Computed values

cyclo[CH$_{2}$CH$_{2}$CH$_{2}$CHCHCH](ads) on Rh(211) by rev-vdW-DF2 → nearest surface Rh distance from adsorbate C 2.11 Å, longest C-C bond length in the adsorbate 1.53 Å